DFT results

* FeSi-type ruthenium monosilicide (P213, no. 198), +1.5% biaxial strain in the (001) plane: r²SCAN (remark: without LO-TO splitting) highest Γ-point phonon frequency 441 cm⁻¹
* Al3IrRu4Ti2 (P4mm, no. 99): SevenNet-0 (machine-learned potential) (remark: without LO-TO splitting) highest Γ-point phonon frequency 338 cm⁻¹
* beta-NiZn (Pm-3m, no. 221): PBE (remark: without LO-TO splitting) highest Γ-point phonon frequency 234 cm⁻¹
* Ni2InSn (Fm-3m): PBEsol (remark: without LO-TO splitting) highest Γ-point phonon frequency 159 cm⁻¹
* magnesium silicon arsenide (MgSiAs2) (Pna21, no. 33): MACE-MPA-0 (machine-learned potential) (remark: without LO-TO splitting) highest Γ-point phonon frequency 374 cm⁻¹
* BaCa2Sb2 (Cmc21, no. 36): MACE-MPA-0 (machine-learned potential) (remark: without LO-TO splitting) highest Γ-point phonon frequency 207 cm⁻¹
* BiCuLi2 (Fm-3m, no. 225): PET-MAD-S 1.6 (machine-learned potential) (remark: without LO-TO splitting) highest Γ-point phonon frequency 332 cm⁻¹
* 2H-gold, +1.6% biaxial strain in the (11-20) plane: PBE (remark: without LO-TO splitting) highest Γ-point phonon frequency 124 cm⁻¹